{"formula": "Sb2Te3", "sg": "Pnma, orthorhombic", "case": "ε_[001] = -1.2%, uniaxial", "xc": "PBE+D3(BJ)", "longest distance from Te to its first shell of neighbours [Å]": 3.255, "mean transverse strain [%]": 0.507}
{"formula": "Te2As2S", "sg": "C2/m", "case": "+1.2% biaxial strain in the (100) plane", "xc": "PBE+D3(BJ)", "longest distance from Te to its first shell of neighbours [Å]": 3.041, "strain normal to the (100) plane [%]": -0.703}
{"formula": "ordered GeSe0.75Te0.25", "sg": "Pm, monoclinic", "case": "(001) plane strained biaxially by -3.6%", "xc": "r2SCAN+rVV10", "longest distance from Te to its first shell of neighbours [Å]": 2.797, "strain normal to the (001) plane [%]": 1.709}
{"formula": "ordered PbSe0.4Te0.6", "sg": "C2/m, monoclinic", "case": "(001) plane strained biaxially by -0.5%", "xc": "DFT-PBEsol", "longest distance from Te to its first shell of neighbours [Å]": 3.250, "strain normal to the (001) plane [%]": 0.311}
{"formula": "ordered W0.75Mo0.25Te2", "sg": "Pm, monoclinic", "case": "ε_[100] = -1%, uniaxial", "xc": "PBE+D3(BJ)", "longest distance from Te to its first shell of neighbours [Å]": 2.805, "mean transverse strain [%]": 0.380}
{"formula": "SnGe3Te4", "sg": "Pm", "case": "+2% biaxial strain in the (001) plane", "xc": "rev-vdW-DF2", "longest distance from Te to its first shell of neighbours [Å]": 3.421, "strain normal to the (001) plane [%]": -0.674}
{"formula": "ordered CdS0.25Se0.5Te0.25", "sg": "Pm, monoclinic", "case": "(010) plane strained biaxially by +0.75%", "xc": "DFT-PBEsol", "longest distance from Te to its first shell of neighbours [Å]": 2.803, "strain normal to the (010) plane [%]": -0.776}
{"formula": "MnTe", "sg": "Cmcm", "case": "+1.2% uniaxial strain along [010]", "xc": "DFT-PBEsol", "longest distance from Te to its first shell of neighbours [Å]": 2.841, "mean transverse strain [%]": -0.535}
{"formula": "Ge8S3Se2Te3", "sg": "C2/m", "case": "at 4.5 GPa", "xc": "DFT-r2SCAN", "longest distance from Te to its first shell of neighbours [Å]": 2.895, "change in volume [%]": -9.992}
{"formula": "ordered WSe1.75Te0.25", "sg": "Pm, monoclinic", "case": "(001) plane strained biaxially by +0.8%", "xc": "r2SCAN+D3(BJ)", "longest distance from Te to its first shell of neighbours [Å]": 2.710, "strain normal to the (001) plane [%]": -0.342}
{"formula": "ordered AgInSe0.5Te1.5", "sg": "C2, monoclinic", "case": "(001) plane strained biaxially by +2.4%", "xc": "DFT-PBEsol", "longest distance from Te to its first shell of neighbours [Å]": 2.816, "strain normal to the (001) plane [%]": -2.965}
{"formula": "Ge2STe", "sg": "Pm", "case": "+1.6% biaxial strain in the (100) plane", "xc": "DFT-PBE", "longest distance from Te to its first shell of neighbours [Å]": 3.245, "strain normal to the (100) plane [%]": -0.785}
{"formula": "AuNaTe4", "sg": "P2/c, monoclinic", "case": "P = 2 GPa", "xc": "DFT-r2SCAN", "longest distance from Te to its first shell of neighbours [Å]": 2.763, "change in volume [%]": -8.907}
{"formula": "ordered W0.25Mo0.75Te2", "sg": "Imm2, orthorhombic", "case": "(010) plane strained biaxially by +2%", "xc": "rev-vdW-DF2", "longest distance from Te to its first shell of neighbours [Å]": 2.749, "strain normal to the (010) plane [%]": -1.093}
{"formula": "WMoTe4", "sg": "P21/m", "case": "-2.4% biaxial strain in the (001) plane", "xc": "rVV10", "longest distance from Te to its first shell of neighbours [Å]": 2.848, "strain normal to the (001) plane [%]": 2.764}
{"formula": "AuFeOTe", "sg": "Cmme, orthorhombic", "case": "(001) plane strained biaxially by -0.75%", "xc": "DFT-PBE", "longest distance from Te to its first shell of neighbours [Å]": 2.884, "strain normal to the (001) plane [%]": 0.323}
{"formula": "ordered Sn0.5Ge0.5Bi2Te4", "sg": "C2/m, monoclinic", "case": "(001) plane strained biaxially by -0.75%", "xc": "DFT-PBE", "longest distance from Te to its first shell of neighbours [Å]": 3.376}
{"formula": "ordered Sn0.5Ge0.5Se0.25Te0.75", "sg": "Cm, monoclinic", "case": "ε_[001] = +1.6%, uniaxial", "xc": "DFT-PBE", "longest distance from Te to its first shell of neighbours [Å]": 3.416, "mean transverse strain [%]": -0.736}
{"formula": "ordered SnS0.25Se0.375Te0.375", "sg": "Pmm2, orthorhombic", "case": "(010) plane strained biaxially by +2%", "xc": "DFT-PBE", "longest distance from Te to its first shell of neighbours [Å]": 3.496, "strain normal to the (010) plane [%]": -1.246}
{"formula": "MnZn2Te3", "sg": "Cm, monoclinic", "case": "ε_[100] = -1.6%, uniaxial", "xc": "DFT-PBE", "longest distance from Te to its first shell of neighbours [Å]": 2.721, "mean transverse strain [%]": 0.458}
{"formula": "ordered PtSSe0.5Te0.5", "sg": "C2/m, monoclinic", "case": "ε_[010] = -0.5%, uniaxial", "xc": "r2SCAN+D3(BJ)", "longest distance from Te to its first shell of neighbours [Å]": 2.682, "mean transverse strain [%]": 0.407}
{"formula": "Zn2SeTe", "sg": "Pm", "case": "-2.25% biaxial strain in the (001) plane", "xc": "DFT-r2SCAN", "longest distance from Te to its first shell of neighbours [Å]": 2.620, "strain normal to the (001) plane [%]": 1.336}
{"formula": "ordered Cd0.5Hg0.5Se0.5Te0.5", "sg": "Pmm2, orthorhombic", "xc": "DFT-PBE", "longest distance from Te to its first shell of neighbours [Å]": 2.845}
{"formula": "Sn3Sb2Te6", "sg": "C2/m, monoclinic", "case": "(010) plane strained biaxially by +1%", "xc": "DFT-PBEsol", "longest distance from Te to its first shell of neighbours [Å]": 3.197, "strain normal to the (010) plane [%]": -0.161}